fluorinated (-111)-oriented slab of monoclinic HfO2 with 18.3 × 10¹⁴ fluorine atoms per cm², reaction Hf(C2H5)2* + F* + C2H6(g) → Hf(C2H5)3* + HF(g) at a top Hf atom (originally bonded to 6 F; already out on the surface, 6.3 Å from its lattice site), surface: rebuilt, cell area: 1.31 nm² by rev-vdW-DF2//r2SCAN+rVV10 (remark: not checked against measurements; the surface has many rebuilt forms, and lower ones may exist; the surface is metastable, as it has a lower form) → reaction energy of the ligand's uptake 2.56 eV
HfF4(-111), reaction Hf(OCH3)* + F* + CH3OH(g) → Hf(OCH3)2* + HF(g) at a top Hf atom (originally bonded to 6 F), 1.78 nm² cell by HSE06-D3(BJ)//r2SCAN+rVV10 (remark: not checked against measurements; a state may be metastable) → reaction energy of the ligand's uptake 0.24 eV